First-principles data

We ran DFT (r2SCAN) on a Cu-for-Ni substitution (CuNi) in hexagonal InNi3 (substitution level 1/18) and found that its DOS within ~0.4 eV of EF is 0.822 states/eV per atom, its spin polarization P close to the Fermi level is -35.74 % and its maximum local spin moment is 0.370 μ_B. When a neutral Al-on-Co antisite (site 3 of 3) in FeCo5Al6 (space group Cmmm) (36-atom cell) is calculated with EV93, the DOS within ~0.4 eV of EF is 0.390 states/eV per atom. When Ga2Ag8Sb (space group C2/m) is calculated with DFT (LDA) (remark: doubtful: the k-mesh, or the interpolation on it, may be too coarse), the DOS within ~0.4 eV of EF is 0.297 states/eV per atom. We ran HSE06+D3(BJ) on W3Ta2S10 (space group Cm) and found that its DOS within ~0.4 eV of EF is 0.225 states/eV per atom. We ran DFT-PBEsol on a Ni-for-Zn substitution (NiZn) (site 3 of 3) in Zn4PdCa2Si3 (space group P-4m2) (substitution level 1/12) (remark: doubtful: it relaxed to a cell whose proportions differ from the given one's by over 8%) and found that its DOS within ~0.4 eV of EF is 0.372 states/eV per atom. When a Ca-for-Li substitution (CaLi) in RuLiO3 (space group R-3c) (substitution level 1/8) is calculated with DFT (LDA) (remark: doubtful: a missing or small moment may come from starting with too little spin, or none), the DOS within ~0.4 eV of EF is 0.630 states/eV per atom. When SnAl3Cu12 (space group P-6m2) is calculated with DFT (r2SCAN), the DOS within ~0.4 eV of EF is 0.274 states/eV per atom. When a neutral C monovacancy (VC) in Ti2Hf3C2N3 (space group R-3m) (40 atoms/cell) is calculated with DFT-PBEsol, the DOS within ~0.4 eV of EF is 0.315 states/eV per atom. We ran r2SCAN+SOC on a neutral H interstitial (H_{i}) in Al4RuNbTi2 (space group Pmmm) (32 atoms/cell) and found that its DOS within ~0.4 eV of EF is 0.587 states/eV per atom. We ran hybrid DFT (HSE06) on Al3Ni12Hf (space group P4/mmm) and found that its DOS within ~0.4 eV of EF is 0.230 states/eV per atom, its spin polarization P close to the Fermi level is 1.74 % and its maximum local spin moment is 0.629 μ_B. When a Pb-for-Zr substitution (PbZr) (site 2 of 2) in Zr3SiO (space group Cmcm) (x_Pb = 16.7%) is calculated with hybrid DFT (HSE06), the DOS within ~0.4 eV of EF is 0.409 states/eV per atom. We ran DFT (LDA) on a neutral Si-on-Ge antisite defect (SiGe) in Ni5GeSi (space group P4/mmm) (28 atoms/cell) and found that its DOS within ~0.4 eV of EF is 0.463 states/eV per atom. When an Au-for-Ir substitution (AuIr) (next to 10 Ir and 2 Ti) in Ir7Ti (space group Fm-3m) (substitution level 1/28) is calculated with MS-B86bl, the DOS within ~0.4 eV of EF is 0.733 states/eV per atom. We ran BEEF-vdW on a neutral Pt vacancy (6-fold site) in BaLaPt8B2 (space group P6/mmm) (36-atom cell) and found that its DOS within ~0.4 eV of EF is 0.374 states/eV per atom. When a neutral Y-on-Ag antisite defect (YAg) in SnAg3Y3Se8 (space group R-3m) (30 atoms/cell) is calculated with DFT-PBEsol, the DOS within ~0.4 eV of EF is 0.130 states/eV per atom. We ran DFT-PBEsol on a F-for-O substitution (FO) in Fe2O3 (space group R-3c) (x_F = 4.17%) and found that its DOS within ~0.4 eV of EF is 0.747 states/eV per atom, its spin polarization P close to the Fermi level is -71.65 % and its maximum local spin moment is 0.919 μ_B. We ran DFT-PBEsol on Ca9Bi3N2 (space group P-3m1) and found that its DOS within ~0.4 eV of EF is 0.396 states/eV per atom. We ran hybrid DFT (HSE06) on Al3GaW3Ge2 (space group C2) and found that its DOS within ~0.4 eV of EF is 0.250 states/eV per atom. We ran rev-vdW-DF2 on Sn4SiGe3 (space group Pmm2) and found that its DOS within ~0.4 eV of EF is 0.146 states/eV per atom. We ran DFT-PBEsol on a Fe-for-Ti substitution (FeTi) in RhTi2 (space group I4/mmm) (substitution level 1/18) and found that its DOS within ~0.4 eV of EF is 0.745 states/eV per atom, its spin polarization P close to the Fermi level is 7.65 %, its cell spin magnetic moment is 2.193 μ_B and its maximum local spin moment is 2.139 μ_B. When AuBiOS (space group Cmme) is calculated with DFT (r2SCAN), the DOS within ~0.4 eV of EF is 0.043 states/eV per atom. When Si substituting for In in Pd2ZnIn (space group P4/mmm) (1 in 8) is calculated with DFT (r2SCAN), the DOS within ~0.4 eV of EF is 0.330 states/eV per atom. When Sc substituting for Cu in Ba2CuO3 (space group Immm) (1 in 5) is calculated with DFT (LDA) (remark: doubtful: a missing or small moment may come from starting with too little spin, or none), the DOS within ~0.4 eV of EF is 0.157 states/eV per atom. We ran DFT (r2SCAN) on ZrCo4P2 (space group P42/mnm) and found that its DOS within ~0.4 eV of EF is 0.791 states/eV per atom, its spin polarization P close to the Fermi level is -27.99 % and its maximum local spin moment is 1.094 μ_B.